First-principles data

crystal, symmetry, case, functional, remark, ΔEf [eV]
Cd6SSe2Te3, C222, "neutral interstitial F, 24-atom cell, from the pure elements", r2SCAN+SOC, doubtful: it includes the strain energy of another functional's geometry, -2.36
InNbTa, I4mm, "neutral In vacancy, 27-atom cell, from the pure elements", PET-OMAD-S (machine-learned potential), -, 3.02
SnRh3, P63/mmc, "neutral antisite Rh on the Sn sublattice, 24-atom cell, Sn-rich", PBEsol, -, 1.91
Al3In3N4As2, Cm, "neutral N vacancy (next to 3 Al), 36-atom cell, from the pure elements", HSE06, doubtful: it includes the strain energy of another functional's geometry, 0.10
Al3Ag5, Cm, "neutral Al vacancy (next to 8 Ag and 4 Al), 32-atom cell, Ag-rich", HSE06, doubtful: it includes the strain energy of another functional's geometry, 0.63
GaAl6P4As3, R3m, "neutral Ga-on-P antisite (site 4 of 4), 42-atom cell, from the pure elements", PET-OMat-S (machine-learned potential), -, 3.35
In2Zr9Mg, P4/mmm, "neutral In vacancy, 24-atom cell, from the pure elements", PET-OMat-S (machine-learned potential), -, 3.28
SnSi5C3Ge3, Pmm2, "neutral antisite Sn on the Si sublattice (site 4 of 5), 48-atom cell, from the pure elements", HSE06, doubtful: it includes the strain energy of another functional's geometry, 0.73
antimony phosphide, P-1, "neutral antisite P on the Sb sublattice, 36-atom cell, P-rich", PET-OMat-S (machine-learned potential), doubtful: it includes the strain energy of another functional's geometry, 0.45
In3Zr, I4/mmm, "neutral Zr vacancy, 36-atom cell, In-rich", PBEsol, -, 0.55
V2Nb3TaC3, P3m1, "neutral C vacancy (next to 3 Ta and 3 V), 36-atom cell, from the pure elements", r²SCAN, -, 3.26
Ba8Bi5Se, I-4, "neutral Bi vacancy (site 1 of 2), 28-atom cell, from the pure elements", HSE06, doubtful: it includes the strain energy of another functional's geometry, 1.03
GaCd2LiS4, I-42m, "neutral Ga vacancy, 32-atom cell, from the pure elements", GAM, -, 6.17
TaZrHf3S10, P3m1, "neutral S vacancy (site 5 of 10), 45-atom cell, from the pure elements", LDA, doubtful: it includes the strain energy of another functional's geometry, 3.60
ordered Si3.5Ge1.5C2, R3, "neutral Si vacancy (next to 3 C), 42-atom cell, from the pure elements", r²SCAN, -, 2.92
VNCl4, P-1, "neutral antisite Cl on the N sublattice, 36-atom cell, from the pure elements", vdW-DF2, doubtful: it includes the strain energy of another functional's geometry, -0.64